Computed values

We ran r2SCAN meta-GGA on Sc₃ZrSn in P2₁/m and found that its mean Bader effective charge Q_B of Sc is 1.03 e, its mean Bader effective charge Q_B of Zr is -0.86 e and its mean Bader effective charge Q_B of Sn is -2.23 e.

We ran r2SCAN meta-GGA on Sc₂Mg₂PtAuZn₂ in P4̄m2 and found that its plasma energy ħω_p is 5.34 eV, its root-mean-square Fermi velocity is 6.12 ×10⁵ m/s, its product of electrical resistivity ρ and carrier mean free path λ is 11.1 ×10⁻¹⁶ Ω m², its minimum plasma frequency is 5.29 eV, its maximum Drude plasma frequency is 5.37 eV and its electrical resistivity times electron mean free path (ρ·λ) for transport along the best axis is 11.0 ×10⁻¹⁶ Ω m².

We ran r2SCAN meta-GGA on beta-HfB₂O₅ and found that its mean atomic volume is 8.5 Å3/atom.

We ran r²SCAN+rVV10 shifted to the HSE06 gap on C₆H₈O₄ in P1 and found that its refractive index n at 42° from [100] (λ = 589 nm) is 1.51, its index of refraction at 54° to the b-axis for a wavelength of 589 nm is 1.59 and its n (λ = 589 nm, E at 47° to c) is 1.82.